With GW (G₀W₀@r2SCAN), we obtain for Sc2ZnSnO6 in R3 (+2% uniaxial strain along [0001], other dimensions held) a computed band gap of 4.99 eV.
With DFT-HSE06, we obtain for Ru5Al in P-62m a computed band gap of 0.00 eV.